Calculated properties

formula & symmetry & functional & result \\
\hline
monoclinic SnK$_2$Cl$_2$I$_4$ & C2/m & PET-OMat-S+D3(BJ) (machine-learned potential) & lowest ω$_{opt}$(Γ) (< 0 if imaginary) -26.39 cm-1 \\
hexagonal NiAg$_2$Si & P6$_3$/mmc & r2SCAN & electronic density of states near the Fermi level (within about 0.2 eV) 0.442 states/eV per atom \\
MgCd3SeS3 & Amm2 & BEEF-vdW & mean atomic volume 26.6 Å³ per atom \\
monoclinic Sn$_2$Cd$_2$S$_3$Se & Cm & SevenNet-l3i5 (machine-learned potential) & mean atomic volume 26.4 Å³ per atom \\
rhombohedral SnPbSSe & R3m & r2SCAN & unit-cell parameter a 4.241 Å; c 20.78 Å; density 6.724 g/cc; average distance from each atom to its closest neighbor 2.964 Å; minimum first-shell distance around Pb 2.995 Å; longest Pb–neighbour distance in the first coordination sphere 3.071 Å \\
orthorhombic Sn$_2$Cu$_5$Au & Amm2 & PBEsol & lowest ω$_{opt}$(Γ) (< 0 if imaginary) 60.19 cm-1 \\
tetragonal Sn$_3$NiBa & I4mm & AM05 & electronic density of states near the Fermi level (within about 0.2 eV) 0.367 states/eV per atom \\
InAlSSe & Pm & HISS & calculated minimum direct band gap 2.379 eV \\